DFT results

We ran r²SCAN with HSE06 band edges on N on O's site in MgNb2O6 [Pbcn] (site 8d at 0.24 0.38 0.42, in the growth that favours it most) (remark: further charges may be stable) and found that its formation energy in the +3 charge state with the Fermi level at the valence band maximum is -2.87 eV, its formation energy in the +2 charge state with the Fermi level at the valence band maximum is -1.16 eV and its formation energy in the +1 charge state with the Fermi level at the valence band maximum is 0.72 eV.

When Pb at the Bi position in Ga₅Bi₃O₁₂ [Ia-3d] (under the most favorable growth conditions for the defect) is calculated with r²SCAN with HSE06 band edges, the formation energy in the +1 charge state with the Fermi level at the valence band maximum is -0.38 eV and the formation energy in the 0 charge state with the Fermi level at the valence band maximum is 0.80 eV.

We ran r²SCAN with HSE06 band edges on Co on Y's site in Sr6YAl(BO3)6 [R-3] (in the growth that favours it most) (remark: further charges may be stable) and found that its formation energy in the +1 charge state with the Fermi level at the valence band maximum is -0.88 eV.

We ran r²SCAN with HSE06 band edges on S on the O site in K₃Ge(OH)S₃·H₂O [P-1] (2i site at (0.4, 0.0, 0.29), in equilibrium with the host's decomposition products) (remark: further charges may be stable) and found that its formation energy in the +1 charge state with the Fermi level at the valence band maximum is -0.02 eV and its formation energy in the 0 charge state with the Fermi level at the valence band maximum is 0.83 eV.

When a F self-interstitial in trigonal K₂GeF₆ (under the most favorable growth conditions for the defect) is calculated with r²SCAN with HSE06 band edges, the formation energy in the +1 charge state with the Fermi level at the valence band maximum is 0.65 eV.

When La at the Ba position in cubic ZrBaO₃ (under the most favorable growth conditions for the defect) is calculated with r²SCAN with HSE06 band edges (remark: further charges may be stable), the formation energy in the +1 charge state with the Fermi level at the valence band maximum is -3.73 eV.

When Cl at the O position in In₄Sc₂O₉ [P-3c1] (12g (0.04, 0.36, 0.92), in the defect's most favourable growth limit) is calculated with r²SCAN with HSE06 band edges (remark: further charges may be stable), the formation energy in the +1 charge state with the Fermi level at the valence band maximum is -1.22 eV.

When an O self-interstitial in SrBa₂TeO₆ [R-3] (under the most favorable growth conditions for the defect) is calculated with r²SCAN with HSE06 band edges, the formation energy in the +1 charge state with the Fermi level at the valence band maximum is 1.27 eV.

We ran r²SCAN with HSE06 band edges on Ge on Mg's site in Ag2MgGeO4 [I-4] (in equilibrium with the phases into which the crystal would decompose) (remark: further charges may be stable) and found that its formation energy in the +2 charge state with the Fermi level at the valence band maximum is -1.55 eV, its formation energy in the +1 charge state with the Fermi level at the valence band maximum is 0.24 eV and its formation energy in the 0 charge state with the Fermi level at the valence band maximum is 2.17 eV.

We ran r²SCAN with HSE06 band edges on Ti on Nb's site in Li8TaNb7O24 [R3] (site 9b at 0.17 0.83 0.11, in the growth that favours it most) (remark: further charges may be stable) and found that its formation energy in the +3 charge state with the Fermi level at the valence band maximum is -1.97 eV, its formation energy in the +2 charge state with the Fermi level at the valence band maximum is -0.85 eV, its formation energy in the +1 charge state with the Fermi level at the valence band maximum is 0.54 eV, its formation energy in the 0 charge state with the Fermi level at the valence band maximum is 1.98 eV and its formation energy in the -1 charge state with the Fermi level at the valence band maximum is 3.08 eV.

We ran r²SCAN with HSE06 band edges on W on the Mg site in WMg₃O₆ [R-3] (under the most favorable growth conditions for the defect) (remark: further charges may be stable) and found that its formation energy in the +3 charge state with the Fermi level at the valence band maximum is -8.79 eV, its formation energy in the +2 charge state with the Fermi level at the valence band maximum is -5.58 eV, its formation energy in the +1 charge state with the Fermi level at the valence band maximum is -1.86 eV, its formation energy in the 0 charge state with the Fermi level at the valence band maximum is 2.18 eV, its formation energy in the -1 charge state with the Fermi level at the valence band maximum is 6.74 eV and its formation energy in the -2 charge state with the Fermi level at the valence band maximum is 11.64 eV.

When Mg at the Al position in Hf₂Al₂Ca₂O₉ [Pbcn] (under the most favorable growth conditions for the defect) is calculated with r²SCAN with HSE06 band edges, the formation energy in the +2 charge state with the Fermi level at the valence band maximum is 0.82 eV.

When Eu at the Ca position in MgCa₂O₃ [P-3m1] (under the most favorable growth conditions for the defect) is calculated with r²SCAN with HSE06 band edges, the formation energy in the 0 charge state with the Fermi level at the valence band maximum is 0.69 eV.

When Pb on Bi's site in CaBi2O4 [C2/m] (in the growth that favours it most) is calculated with r²SCAN with HSE06 band edges, the formation energy in the +1 charge state with the Fermi level at the valence band maximum is 0.11 eV.

When Mg on the Ba site in 1:2 ordered perovskite Ta₂MgBa₃O₉ (1a position (0, 0, 0), optimal growth conditions for forming this defect) is calculated with r²SCAN with HSE06 band edges, the formation energy in the +1 charge state with the Fermi level at the valence band maximum is 1.14 eV.

When W at the Ta position in M-TaYO₄ [C2/c] (under the most favorable growth conditions for the defect) is calculated with r²SCAN with HSE06 band edges (remark: further charges may be stable), the formation energy in the +1 charge state with the Fermi level at the valence band maximum is -3.58 eV, the formation energy in the 0 charge state with the Fermi level at the valence band maximum is 0.44 eV, the formation energy in the -1 charge state with the Fermi level at the valence band maximum is 5.17 eV and the formation energy in the -2 charge state with the Fermi level at the valence band maximum is 10.69 eV.